Calculations on Mg2TiGeO6 [R3] (-1% biaxial strain in the (0001) plane) with LDA (remark: doubtful: the differences between the cells may be largely numerical noise or rounding) yield a hole mass (harmonic mean over directions) of 1.408 m_e.